First-principles data

Calculations on RhIr3 [I4/mmm] with DFT-HSE06 yield a calculated band gap of 0.0 eV.

With DFT-HSE06, we obtain for C<sub>14</sub>H<sub>15</sub>NO<sub>2</sub>S [P-1, no. 2] a calculated band gap of 4.2 eV.

With DFT-HSE06, we obtain for cubic La2O3 [Ia-3] a calculated band gap of 4.9 eV. As measured, La2O3 (C-form, Ia-3) has an optical gap of 5.6 eV (film, onset of strong absorption, UV absorption edge).

With DFT-HSE06, we obtain for PuKRb<sub>2</sub>Br<sub>6</sub> [P2<sub>1</sub>/c, no. 14] a calculated band gap of 3.6 eV.

With DFT-r2SCAN, we obtain for Pt<sub>5</sub>RhB<sub>3</sub> [C2/m, no. 12] a calculated band gap of 0.0 eV.

Calculations on CaCO3 [Pnma] with DFT-HSE06 yield a calculated band gap of 6.9 eV.

With DFT-HSE06, we obtain for Ag5SbSe4 [Immm] a calculated band gap of 0.1 eV.

Calculations on TaZr<sub>4</sub>Sc<sub>3</sub>N<sub>8</sub> [R-3m, no. 166] with DFT-HSE06 yield a calculated band gap of 0.0 eV.

Calculations on Bi<sub>4</sub>CaO<sub>9</sub> [P2/c, no. 13] with GW (G0W0@r²SCAN) yield a calculated band gap of 2.4 eV.

Calculations on PbNa<sub>4</sub>Si<sub>2</sub>Se<sub>6</sub> [C2, no. 5] with DFT-HSE06 yield a calculated band gap of 2.7 eV.

Calculations on HgS [Pmmn, no. 59] with r²SCAN+rVV10 yield a calculated band gap of 0.4 eV. As measured, HgS (trigonal) has a band gap of 2.0 eV (approximate value).

Calculations on MnFrF<sub>3</sub> [Pm-3m, no. 221] with r²SCAN+U yield a calculated band gap of 4.9 eV.